Simulation summary

At the r2SCAN+rVV10 level, K$_3$Mg$_2$PaSe$_6$ (space group No. 12) shows a m*$_h$,a of 0.86 mₑ, a hole effective mass along the b axis of 0.92 mₑ and a hole effective mass perpendicular to the ab plane of 14 mₑ.
According to r2SCAN, Ag3OsI2F6 (space group C2/m) has a hole eff. mass (2° from ab-plane normal) of 0.73 mₑ, a hole effective mass along the b axis of 1.2 mₑ and a valence-band hole effective mass at an angle of 2° to a of 2.9 mₑ.
At the r2SCAN+rVV10 level, Cs$_2$Ho$_2$PuS$_6$ (space group No. 12) shows a hole effective mass along the b axis of 1.4 mₑ, a m*$_h$,a of 1.6 mₑ and a hole effective mass perpendicular to the ab plane of 18 mₑ.
According to r2SCAN, ClF$_2$Pd (space group No. 1) has a m$_h$* at 3° from [101] of 0.65 mₑ and a m$_h$* at 3° from [110] of 0.85 mₑ.
At the r2SCAN level, BeCsF$_4$Rb (space group No. 11) shows a hole effective mass along the b axis of 3.6 mₑ and a valence-band hole effective mass at an angle of 29° to the reciprocal axis a* of 45 mₑ.
According to r2SCAN+U, rhombohedral lanthanum iron oxide (space group No. 167) has a m$_h$ (∥ ab) of 1.2 mₑ and a c-axis hole mass m$_h$,c of 0.98 mₑ.
At the r2SCAN+U level, Mn$_4$O$_9$Ta$_2$ (space group No. 9) shows a m*$_h$,a of 4.0 mₑ and a hole effective mass along the b axis of 21 mₑ.
According to r2SCAN, EuGe$_2$O$_7$Y (space group No. 5) has a hole effective mass along the b axis of 4.5 mₑ, a hole effective mass along [101] of 7.8 mₑ and a m$_h$* at 22° from [10$\bar{1}$] of 18 mₑ.